First-principles data

Calculations on PdAs₂ (space group #15) with r2SCAN meta-GGA yield an electron effective mass of 0.21 mₑ.
Calculations on TaNb2C3 (space group Immm) with PET-MAD-S 1.6 (machine-learned potential) yield a minimum optical phonon frequency ω_min at the Γ point (imaginary modes negative) of 57.11 cm-1.
Calculations on HgAl₂SiO₆ (space group #164) with PBE+D3(BJ) yield an atomic volume of 11.1 Å^3/atom.
With r2SCAN meta-GGA, we obtain for anatase TiO2 (space group I41/amd) (-3% biaxial strain in the (001) plane) a total energy per atom referenced to zero strain of 18.92 meV atom⁻¹ and a mean in-plane normal stress in the tension-positive convention of -8.676 GPa.